formula; symmetry; system; method; remark; result
orthorhombic Rb2GeAs2; Ibam; -; r2SCAN+rVV10; -; "DOS effective mass m_d* of the conduction band 3.5 m0; effective density of states for electrons at T = 300 K 1.6e+20 per cm³; CB1–CB2 separation 0.00 eV; effective mass of holes 1.0 m0; density of states effective mass of holes 1.2 m0; effective DOS N_v (T = 300 K) 3.2e+19 per cm³"
monoclinic CaMoB3; P21/m; -; r2SCAN; -; "interband ε_2 at 0.5 eV 50; interband ε_2 at 0.75 eV 43; interband ε_2 at 1 eV 26; interband ε_2 at 1.25 eV 21; interband ε_2 at 1.5 eV 21; interband ε_2 at 2 eV 18"
cubic Y2RuZn; Fm-3m; -; r2SCAN; -; "wavelength of the reflectance dip 410 nm; reflectance at the local minimum of the reflection spectrum 40 %"
monoclinic Sc2PdGe; P21/m; -; r2SCAN; metallic, and in good metals electrons carry most of the heat; "B/G 1.94; longitudinal wave velocity 5.43 km s⁻¹; v_t 3.00 km s⁻¹; average speed of sound 3.35 km s⁻¹; characteristic Debye temperature Θ 373 K; minimum phonon thermal conductivity 0.89 W/mK"
monoclinic Ba4Bi2S; C2/m; -; r2SCAN+rVV10 shifted to the HSE06 gap; -; "computed absorption onset relative to the band gap 0.19 eV; direct absorption edge (α = 10 μm⁻¹) 1.38 eV; direct contribution to the absorption coefficient at 589 nm 18 per μm; η_max of an ideal 0.5 μm thick solar cell (direct transitions only) 22.3 %"
tetragonal Hf2Pt9Bi; P4/mmm; -; r2SCAN; -; resistivity × MFP, worst axis 67.0 ×10⁻¹⁶ Ω m²
tetragonal Pd5Zn2Al; I4/mmm; -; r2SCAN; -; "interband ε_2 at 3 eV 9.6; interband ε_2 at 5 eV 5.5"
tetragonal Pt5ZnGe; P4/mmm; -; r2SCAN; -; D(E_F) with spin-orbit interaction 0.63 per eV per atom
Ni2GaSe3; Cc; -; HSE06; -; computed energy band gap 1.16 eV
LaSnS; P4/nmm; -; r2SCAN+rVV10; -; "interband ε_2 at 0.5 eV 3.8; interband ε_2 at 0.75 eV 1.8; interband ε_2 at 1 eV 3.0; interband ε_2 at 1.25 eV 13; interband ε_2 at 1.5 eV 6.2; interband ε_2 at 2 eV 4.7"
orthorhombic CuVO4; Imma; -; r2SCAN+rVV10; -; "average Bader volume of Cu 8.4 Å3; average Bader volume of V 6.4 Å3; average Bader volume of O 12.2 Å3"
Pb4TeSe3; Cmmm; -; r2SCAN+rVV10; -; electron effective mass m* 0.17 m0
tetragonal Y2RhIr3Ge4; P-4m2; -; r2SCAN; -; electronic DOS at the Fermi energy 0.47 per eV per atom
Lu5Ga3; P63/mcm; -; r2SCAN; -; d_NN(Lu–Ga) 2.92 Å
orthorhombic BaIn; Cmmm; -; r2SCAN; -; "V_zz at the Ba nucleus -2.22 ×10²¹ V/m²; EFG asymmetry parameter η at the Ba site 0.59; absolute value of the nuclear quadrupole coupling constant of barium 12.6 MHz; max. NQR freq. (Ba) 6.68 MHz; V_zz at the In nucleus -10.0 ×10²¹ V/m²; EFG asymmetry parameter η at the In site 0.71"
orthorhombic Sr2MgZrS5; Cmc21; -; r2SCAN with spin–orbit coupling; -; "magnitude of the valence-band spin splitting 0.00 meV; coefficient α of the SOC-induced valence-band spin splitting 0.06 eV Å; conduction-band spin splitting Δ_c 0.00 meV"
tetragonal Y5AgZn4; P4/mmm; -; r2SCAN; -; "intensity reflection coefficient at 450 nm 46 %; intensity reflection coefficient at 550 nm 48 %; intensity reflection coefficient at 633 nm 48 %; intensity reflection coefficient at 650 nm 49 %"
trigonal BaGaIrO6; P312; -; r2SCAN; -; compression modulus 84 GPa
Yb3Ag2; P4/mbm; -; r2SCAN; -; "hyperbolic bandwidth 0.00 eV; average interband ε₂ between 800 and 2500 nm 50"
orthorhombic BaNd2NiO5; Immm; -; r2SCAN+U; -; electron effective mass m* 0.91 m0
Rb6IrF12; R-3; -; r2SCAN; -; "energy above the convex hull 72 meV per atom; cohesive energy E_c 3.53 eV per atom; density ρ 3.33 g/cc; formation energy with SOC -2.377 eV per atom; E_coh with spin-orbit coupling 3.50 eV per atom"
Sr2Ag3Zn4In; P-4m2; -; r2SCAN; -; "intensity reflection coefficient at 450 nm 68 %; intensity reflection coefficient at 550 nm 78 %; intensity reflection coefficient at 633 nm 79 %; intensity reflection coefficient at 650 nm 78 %"
rhombohedral NaCa2NpO6; R3; 237Np Mössbauer spectroscopy; r2SCAN; -; "chemical isomer shift of neptunium with respect to NpAl2 -84 mm/s; e²qQ for Np 21.30 mm/s; V_zz at the Np nucleus 10.9 ×10²¹ V/m²; EFG asymmetry parameter η at the Np site 0.00"
tetragonal Yb2Pt2Pb; P4/mbm; -; r2SCAN; -; "CIELAB lightness L* 79; CIELAB a* (+ red, − green) 2; CIELAB b* (+ yellow, − blue) -1; colour coordinate C* (CIELAB) 2"
rhombohedral Zr2FeZn3; R-3m; -; r2SCAN; -; "plasma frequency 3.55 eV; square root of the mean-square Fermi velocity 3.42 ×10⁵ m/s; resistivity–mean free path product (ρλ) 15.5 ×10⁻¹⁶ Ω m²; smallest intraband plasma frequency 3.30 eV; Drude plasma energy (maximum over directions) 3.67 eV; figure of merit ρλ along the optimal transport axis 14.5 ×10⁻¹⁶ Ω m²"
Bi2MgHfO6; P21/c; -; r2SCAN shifted to the HSE06 gap with spin–orbit coupling; -; "direct absorption edge (α = 1 μm⁻¹) 3.54 eV; computed absorption onset relative to the band gap 0.08 eV; direct absorption edge (α = 10 μm⁻¹) 3.78 eV; direct contribution to the absorption coefficient at 589 nm 0.00 per μm; η_max of an ideal 0.5 μm thick solar cell (direct transitions only) 1.1 %"
monoclinic ZnVP2O7; P21/c; -; r2SCAN+U; -; "average Zn Bader charge 1.45 e; average V Bader charge 1.60 e; average P Bader charge 3.89 e; average O Bader charge -1.55 e"
triclinic Tl2InVF6; P-1; -; r2SCAN+U; -; "depth of the opposite-spin VBM below the overall VBM 0.56 eV; spin splitting between the conduction band edges 0.59 eV"
monoclinic Rb2CeAg2Te4; C2/m; -; r2SCAN with spin–orbit coupling; -; "magnitude of the valence-band spin splitting 0.00 meV; coefficient α of the SOC-induced valence-band spin splitting 0.00 eV Å; conduction-band spin splitting Δ_c 0.00 meV; conduction-band spin-splitting coefficient α 0.00 eV Å"
Ga(SO4)(OH); C2/c; -; r2SCAN; -; "DOS effective mass m_d* of the conduction band 0.47 m0; effective density of states for electrons at T = 300 K 8.2e+18 per cm³; CB1–CB2 separation 3.02 eV; effective mass of holes 2.6 m0; density of states effective mass of holes 4.6 m0; effective DOS N_v (T = 300 K) 2.5e+20 per cm³"
orthorhombic YTaPt2Sn2; Pmn21; -; r2SCAN; -; "B/G 2.11; longitudinal wave velocity 4.38 km s⁻¹; v_t 2.36 km s⁻¹; average speed of sound 2.64 km s⁻¹; characteristic Debye temperature Θ 280 K; minimum phonon thermal conductivity 0.65 W/mK"
monoclinic Rb3LaCe2S6; C2/m; -; r2SCAN+rVV10; -; electron effective mass m* 2.20 m0